Computed values

When BaPt₅Sn₃ (Cmcm, orthorhombic) is calculated with DFT (r2SCAN), the mean Bader basin volume (Ba) is 27.2 Å³, the mean Bader basin volume (Pt) is 22.9 Å³ and the mean Bader basin volume (Sn) is 18.0 Å³.

We ran r²SCAN+rVV10 on CsLi₂TaSe₄ (Ama2, orthorhombic) and found that its mean Bader basin volume (Cs) is 40.7 Å³, its mean Bader basin volume (Li) is 3.8 Å³, its mean Bader basin volume (Ta) is 16.1 Å³ and its mean Bader basin volume (Se) is 44.6 Å³.

When Sr₃Pd₆Sn₂ (Im3̄m, cubic) is calculated with DFT (r2SCAN), the mean Bader basin volume (Sr) is 20.6 Å³, the mean Bader basin volume (Pd) is 21.9 Å³ and the mean Bader basin volume (Sn) is 26.8 Å³.

We ran r²SCAN+rVV10 on Tl₆OSe₂ (C2/m, monoclinic) and found that its mean Bader basin volume (Tl) is 29.1 Å³, its mean Bader basin volume (O) is 14.5 Å³ and its mean Bader basin volume (Se) is 30.9 Å³.

We ran DFT (r2SCAN) on Li₃AmS₃ (R3̄, rhombohedral) and found that its mean Bader basin volume (Li) is 3.7 Å³, its mean Bader basin volume (Am) is 20.2 Å³ and its mean Bader basin volume (S) is 36.0 Å³.

We ran DFT (r2SCAN) on Sc₆SbSe₅ (C2/m, monoclinic) and found that its mean Bader basin volume (Sc) is 11.7 Å³, its mean Bader basin volume (Sb) is 35.8 Å³ and its mean Bader basin volume (Se) is 29.7 Å³.

We ran DFT (r2SCAN) on Ca2Y2In3 (R-3m) and found that its mean Bader basin volume (Ca) is 17.8 Å³, its mean Bader basin volume (Y) is 20.3 Å³ and its mean Bader basin volume (In) is 45.6 Å³.

We ran r²SCAN+U on LiMn₂SnO₆ (P1, triclinic) and found that its mean Bader basin volume (Li) is 3.1 Å³, its mean Bader basin volume (Mn) is 7.4 Å³, its mean Bader basin volume (Sn) is 10.1 Å³ and its mean Bader basin volume (O) is 12.5 Å³.

When Hg₇P₄Br₆ (P2₁/c, monoclinic) is calculated with r²SCAN+rVV10, the mean Bader basin volume (Hg) is 24.7 Å³, the mean Bader basin volume (P) is 19.3 Å³ and the mean Bader basin volume (Br) is 32.1 Å³.

When SrCrTi(PO₄)₃ (R3c, rhombohedral) is calculated with r²SCAN+U, the mean Bader basin volume (Sr) is 18.8 Å³, the mean Bader basin volume (Cr) is 7.6 Å³, the mean Bader basin volume (Ti) is 6.8 Å³, the mean Bader basin volume (P) is 2.8 Å³ and the mean Bader basin volume (O) is 15.8 Å³.

We ran r²SCAN+rVV10 on In₃Sb₂ (P3̄m1, trigonal) and found that its mean Bader basin volume (In) is 27.1 Å³ and its mean Bader basin volume (Sb) is 35.2 Å³.

When CeInCl4 (C2/c) is calculated with r²SCAN+U, the mean Bader basin volume (Ce) is 20.3 Å³, the mean Bader basin volume (In) is 36.2 Å³ and the mean Bader basin volume (Cl) is 34.6 Å³.

When Ag₇SeF₅ (Cmcm, orthorhombic) is calculated with DFT (r2SCAN), the mean Bader basin volume (Ag) is 17.0 Å³, the mean Bader basin volume (Se) is 21.4 Å³ and the mean Bader basin volume (F) is 11.6 Å³.

We ran r²SCAN+rVV10 on CH₂ClHgN₅ (P2₁/c, monoclinic) and found that its mean Bader basin volume (Hg) is 20.8 Å³, its mean Bader basin volume (C) is 4.7 Å³, its mean Bader basin volume (N) is 12.1 Å³, its mean Bader basin volume (H) is 2.6 Å³ and its mean Bader basin volume (Cl) is 28.1 Å³.

We ran r²SCAN+rVV10 on C₁₆H₆CuN₈ (P1̄, triclinic) and found that its mean Bader basin volume (Cu) is 12.8 Å³, its mean Bader basin volume (C) is 9.8 Å³, its mean Bader basin volume (N) is 20.8 Å³ and its mean Bader basin volume (H) is 6.0 Å³.

We ran r²SCAN+rVV10 on Y₄Sb₂AsTe (P2/m, monoclinic) and found that its mean Bader basin volume (Y) is 16.6 Å³, its mean Bader basin volume (Sb) is 41.2 Å³, its mean Bader basin volume (As) is 36.2 Å³ and its mean Bader basin volume (Te) is 39.8 Å³.